Simulation summary

[r2SCAN on HSE06 geometries] diamond cubic Si (space group Fd-3m), vacancy of Si next to interstitial H, charge -1, spin 1, about C3v symmetry, nucleus: Si with 4 Si at 2.36 Å, 3.95 Å from the atom with the most spin, mean of 3 alike (remark: the ground state is unsure): net spin on the atom (in its Voronoi cell) = 0.024 electrons
[r2SCAN on HSE06 geometries] zinc-blende Si0.5Ge0.5, complex formed by a P dopant on a Ge site and a vacant Si site (PGe–VSi), an ordered alloy, charge 0, spin 1/2, about Cs symmetry, nucleus: Ge with 4 Si at 2.40 to 2.41 Å, 3.99 Å from the atom with the most spin, mean of 2 alike: net spin on the atom (in its Voronoi cell) = 0.036 electrons
[r2SCAN on HSE06 geometries] monoclinic HfO2, complex formed by a F dopant on an O site and an interstitial F atom (F_O–F_i), charge +1, spin 1/2, on the O site with 3 Hf at a mean 2.08 Å, about C1 symmetry, nucleus: F with 3 Hf at 2.15 to 2.43 Å and 1 F at 2.29 Å, part of the defect, 3.69 Å from the atom with the most spin (remark: a lower, rearranged state exists): net spin on the atom (in its Voronoi cell) = 0.001 electrons
[DD-PBE0 on HSE06 geometries] alpha-quartz SiO2, oxygen–silicon divacancy (VO–VSi), charge +1, spin 1/2, about C1 symmetry, nucleus: Si with 4 O at 1.57 to 1.90 Å, 1.9 Å from the atom with the most spin (remark: this charge is never the stable one): net spin on the atom (in its Voronoi cell) = -0.004 electrons
[r2SCAN on HSE06 geometries] beta-Si3N4 (space group P63/m), complex formed by an Al dopant on a Si site and a C dopant on a Si site (AlSi–CSi), charge 0, spin 1/2, about C1 symmetry, nucleus: Si with 4 N at 1.72 to 1.74 Å, 1.72 Å from the atom with the most spin, the higher in isotropic coupling's size of 2 such: net spin on the atom (in its Voronoi cell) = 0.004 electrons
[r2SCAN on HSE06 geometries] Si2N2O (space group Cmc21), F on O's site next to a vacancy of Si, charge -1, spin 1, about C1 symmetry, nucleus: Si with 1 O at 1.62 Å and 3 N at 1.69 to 1.74 Å, 3.41 Å from the atom with the most spin: net spin on the atom (in its Voronoi cell) = 0.000 electrons
[r2SCAN on HSE06 geometries] 4H-SiC (space group P63mc), W dopant on a Si site (WSi), 4H polytype, charge -1, spin 3/2, on the hexagonal site of Si, about C3v symmetry, nucleus: C with 3 Si at 1.84 to 1.85 Å and 1 W at 2.09 Å, 2.09 Å from the atom with the most spin: net spin on the atom (in its Voronoi cell) = 0.102 electrons
[r2SCAN on HSE06 geometries] Ge, divacancy (VGe–VGe), at the measured lattice, charge -2, spin 1, about C2h symmetry, nucleus: Ge with 3 Ge at 2.48 to 2.52 Å, with the most spin, mean of 4 alike (remark: the ground state is unsure; probably depends on the cell's size): net spin on the atom (in its Voronoi cell) = 0.141 electrons
[HSE06] monoclinic ZrO2, complex formed by a C dopant on an O site and a vacant O site (CO–VO), charge -1, spin 1/2, on the O site with 4 Zr at a mean 2.21 Å and the O site with 3 Zr at a mean 2.09 Å, about C1 symmetry, nucleus: Zr with 6 O at 2.10 to 2.30 Å and 1 C at 2.19 Å, 6.19 Å from the atom with the most spin: net spin on the atom (in its Voronoi cell) = 0.015 electrons, net s spin on the atom (in its PAW sphere) = 0.003 electrons, net p spin on the atom (in its PAW sphere) = 0.001 electrons, net d spin on the atom (in its PAW sphere) = 0.010 electrons
[DD-PBE0 on HSE06 geometries] hexagonal La2O3 (space group P-3m1), vacancy of O next to a vacancy of O, charge +1, spin 1/2, on the O site with 6 La at a mean 2.73 Å and the O site with 4 La at a mean 2.39 Å, about Cs symmetry, nucleus: La with 6 O at 2.35 to 2.62 Å, 4.02 Å from the atom with the most spin: net spin on the atom (in its Voronoi cell) = 0.135 electrons
[HSE06] sapphire (Al2O3), F dopant on an O site (FO), charge 0, spin 1/2, about C2 symmetry, nucleus: F with 2 Al at 1.78 Å, part of the defect, 2.5 Å from the atom with the most spin (remark: this charge is never the stable one): net spin on the atom (in its Voronoi cell) = 0.167 electrons, net s spin on the atom (in its PAW sphere) = 0.020 electrons, net p spin on the atom (in its PAW sphere) = 0.046 electrons
[PBEsol on HSE06 geometries] C-type Y2O3, N dopant on an O site (NO), charge +3, spin 1, about C1 symmetry, nucleus: Y with 5 O at 2.15 to 2.30 Å and 1 N at 2.72 Å, 2.72 Å from the atom with the most spin (remark: this charge is never the stable one): net spin on the atom (in its Voronoi cell) = 0.013 electrons
[r2SCAN on HSE06 geometries] HfZrO4 (space group Pc), Cu on Hf's site, polar orthorhombic phase, Hf and Zr in alternate (001) planes, charge -1, spin 1, about C1 symmetry, nucleus: Cu with 5 O at 1.93 to 2.09 Å, part of the defect and with the most spin: net spin on the atom (in its Voronoi cell) = 0.962 electrons
[HSE06] gallium arsenide (GaAs), complex formed by a N dopant on an As site and a vacant As site (NAs–VAs), charge 0, spin 1/2, about C1 symmetry, nucleus: Ga with 1 N at 2.04 Å and 3 As at 2.49 to 2.50 Å, 3.41 Å from the atom with the most spin (remark: this charge is never the stable one): net spin on the atom (in its Voronoi cell) = 0.015 electrons, net s spin on the atom (in its PAW sphere) = 0.006 electrons, net p spin on the atom (in its PAW sphere) = 0.009 electrons, net d spin on the atom (in its PAW sphere) = 0.002 electrons
[PBEsol on HSE06 geometries] zinc-blende GaP (space group F-43m), interstitial P, charge 0, spin 1/2, about Cs symmetry, nucleus: P with 4 Ga at 2.33 to 2.37 Å, 4.66 Å from the atom with the most spin, mean of 2 alike: net spin on the atom (in its Voronoi cell) = 0.031 electrons